DFT results

Cd2ZnS3 in I-4m2, #119, +3% biaxial strain parallel to (001), zero out-of-plane strain | HSE06@PBE | computed electronic band gap 2.03 eV
BaZrSi3O9 in P-6c2 | LDA | computed electronic band gap 4.52 eV
VCo2 in P-3m1, #164, constrained to the VCr2 lattice | revTPSS | computed electronic band gap 0.00 eV
Ge2N2O in Cmc2_1, #36 | HSE06@PBE | computed electronic band gap 4.29 eV
Ge5SiN8 in Pm, #6, uniaxial strain ∥ [010]: +2.25%, transverse dimensions constant | HSE06@PBE | computed electronic band gap 3.41 eV
Sb2NAs in P-4m2, #115, constrained to the In2NAs lattice | LDA | computed electronic band gap 0.00 eV
SZO in Imma, #74, -1.6% biaxial strain parallel to (001) | PBEsol | computed electronic band gap 3.49 eV
SnGeS2Se2, sheet, +2% uniaxial strain along a shortest lattice vector, other dimensions held | HSE06@PBE | computed electronic band gap 0.97 eV
YGa4BN6 in P3m1 | r2SCAN | computed electronic band gap 1.96 eV
Ge4SSeTe2, sheet, +3.2% biaxial strain in its plane | HSE06@PBE (remark: doubtful: the step to a band edge, which was taken from another method's bands, may not hold here) | computed electronic band gap 1.24 eV
Ta2WMoC4 in Amm2, #38, +3% biaxial strain parallel to (010) | RPBE | computed electronic band gap 0.00 eV
PdNiGeSi in Pmn2_1, #31 | TPSS | computed electronic band gap 0.00 eV